Calculated properties

At the r2SCAN+rVV10 level, NbIrCo2 (P4/mmm) shows a V/N of 13 Å³/atom.